Simulation summary

| formula | case | theory | result |
|---|---|---|---|
| an intermediate of the gas-phase oxidative addition RuCl2(CO)2 + N2H4 → Ru(NH2)2Cl2(CO)2 | singlet, with both the old and the new bonds | ωB97X-D3(BJ) | interatomic distance for the N–N bond that undergoes cleavage 1.44 Å; Mayer bond index of the scissile N–N bond 1.08; Ru-N bond distance (bond that forms during the reaction) 2.11 Å; ruthenium-nitrogen bond order from Mayer analysis for the bond that the reaction forms 0.36 |
| reactant complex of the gas-phase oxidative addition Ru(Me-amd)2(CO) + N2H4 → Ru(Me-amd)2(NH2)2(CO) | singlet; Me-amd: N,N'-dimethylacetamidinate | ωB97X-D3(BJ) | interatomic distance for the N–N bond that undergoes cleavage 1.43 Å; Mayer bond index of the scissile N–N bond 1.07; Ru–N distance for the shorter bond formed in the reaction 2.14 Å; MBO of the shorter Ru–N bond formed by the reaction 0.49; ruthenium–nitrogen distance of the longer bond formed during the reaction 3.00 Å; Ru–N bond order (Mayer) for the longer of the bonds formed in the reaction 0.03 |